## TaAmNaKO5 (P4/nmm, tetragonal)
DFT (r2SCAN) results
modulus of the sodium nuclear quadrupole coupling e²Qq/h: 1.83 MHz
highest Na NQR frequency: 0.914 MHz
electric field gradient Vzz at Ta: 23.8 ×10²¹ V/m²
Ta quadrupolar asymmetry parameter ηQ: 0.00
modulus of the tantalum nuclear quadrupole coupling e²Qq/h: 1828 MHz
highest Ta NQR frequency: 392 MHz

## AlBa6Sb2 (P-62m, hexagonal)
r²SCAN+rVV10 results
modulus of the antimony nuclear quadrupole coupling e²Qq/h: 44.9 MHz
highest Sb NQR frequency: 13.5 MHz

## Ba3Ga2Ge2 (C2/m)
DFT (r2SCAN) results
modulus of the germanium nuclear quadrupole coupling e²Qq/h: 50.5 MHz
highest Ge NQR frequency: 7.83 MHz

## InCaKSe3 (Cmcm, orthorhombic)
r²SCAN+rVV10 results
modulus of the calcium nuclear quadrupole coupling e²Qq/h: 2.13 MHz
highest Ca NQR frequency: 0.456 MHz
electric field gradient Vzz at In: -12.3 ×10²¹ V/m²
In quadrupolar asymmetry parameter ηQ: 0.42
modulus of the indium nuclear quadrupole coupling e²Qq/h: 230 MHz
highest In NQR frequency: 37.8 MHz